{"compound": "2H-WSe2", "space_group": "P63/mmc, no. 194", "system": "nitrogen substituting for selenium (NSe), 2H polytype, at the measured lattice, charge -1, C3v symmetry", "method": "PBEsol", "mean separation of the defect's nitrogen atom from 3 neighbouring tungsten atoms [Å]": 2.013}